DFT results

## CsCl-type MnPd, biaxially strained by +2.4% in the (001) plane, cell otherwise fixed
TM results
remark: not the ground state
magnetic moment: 2.24 μB/atom

## TiCu3 (space group Pm-3m), on the lattice of TiPd3
MS1 results
magnetic moment: 0.45 μB/atom

## Cu6SiO8 (space group F-43m)
optB86b-vdW+U results
magnetic moment: 0.40 μB/atom

## hexagonal PdNi5 (space group P-6m2)
HSE06 hybrid DFT results
magnetic moment: 0.82 μB/atom

## B2 NiMn (space group Pm-3m), +0.8% uniaxial strain along [110]
DFT (PBEsol) results
magnetic moment: 2.15 μB/atom

## Ti3Mn2Fe (space group P4/mmm), +1.5% biaxial strain in the (001) plane
DFT-LDA results
magnetic moment: 0.00 μB/atom

## rhombohedral AuCrS2 (space group R-3m), (10-10) plane strained biaxially by -1%
r2SCAN+rVV10 results
magnetic moment: 0.00 μB/atom

## hexagonal PtCo2Cu3 (space group P-6m2)
rSCAN results
magnetic moment: 0.62 μB/atom

## monoclinic V2CrW3Pt6 (space group C2/m)
HISS results
remark: not the ground state
magnetic moment: 0.45 μB/atom

## tetragonal Y6Co4NiPd (space group I4/mmm)
PBEsol+SOC results
magnetic moment: 0.18 μB/atom

## trigonal VSnS2Se2 (space group P-3m1), (0001) plane strained biaxially by +2%
LDA (VWN) results
magnetic moment: 0.18 μB/atom

## trigonal VMo3S2Se6 (space group P3m1)
MS-PBEl results
magnetic moment: 0.08 μB/atom